First-principles data

Co replacing Si at a (101) twin boundary in NiSi (MnP-type), solute coverage of 0.99 nm⁻² by DFT (PBEsol) (remark: a lower structure may exist) -> magnetic moment of the Co solute 1.02 μB